Computed values

LAK on r2SCAN geometries gives a Ga atom (bonded to 5 O at 1.85 to 2.05 Å) in reduced-density amorphous InGaZnO4 (ρ = 5.53 g cm⁻³) (defect-free, quenched sample 5) (remark: such values missed their lab check; a learned potential made the glass) a C_Q (e²qQ/h) of ⁷¹Ga of -22.1 MHz.
DFT-r2SCAN predicts that a Ga atom (bonded to 4 O at 1.80 to 1.93 Å) in non-crystalline Ga2O3 (defect-free, quenched sample 1) (remark: such values missed their lab check; a learned potential made the glass) has a C_Q (e²qQ/h) of ⁷¹Ga of -17.2 MHz and an electric-field-gradient (EFG) asymmetry η of 0.29.